Simulation summary

SCAN gives Ba2PtNiO6 [Fm-3m] a density of states within about 0.2 eV of the Fermi level of 0.411 states/eV per atom, a spin polarisation near the Fermi level of -98.69 % and a largest spin moment on one atom of 1.739 μB.
DFT-PBEsol predicts that monoclinic LuI3O9 [P2_1/c, No. 14] has a calculated smallest direct gap of 3.174 eV.
DFT-r2SCAN predicts that tetragonal TaNiGe [P4/nmm, No. 129] has a lattice constant a of 3.610 Å, a lattice constant c of 6.495 Å, a density of 12.25 g/cm³ and a mean distance to the nearest neighbour of 2.453 Å.
WC predicts that tetragonal Ni2W2Si3Ge [P4mm, No. 99] has a formation energy of -0.1 eV/atom.
DFT-PBEsol predicts that Ti3Pd3Si2Ge [P-6] has a density of states within about 0.2 eV of the Fermi level of 0.540 states/eV per atom.
PET-OMat-S (machine-learned potential) predicts that B2 CoGa (+1.5% (111) biaxial strain) has an energy relative to the unstrained cell of 5.483 meV/atom and a mean in-plane stress, positive in tension of 4.780 GPa.
DFT-r2SCAN gives orthorhombic Ta2CoIrGe2 [Pmc2_1, No. 26] (+2.4% (100) biaxial strain) a longest distance from Ta to its first shell of neighbours of 3.482 Å and a strain normal to the (100) plane of -2.650 %.
MVS gives Ca3CdO4 [Pmmm] a calculated smallest direct gap of 3.555 eV.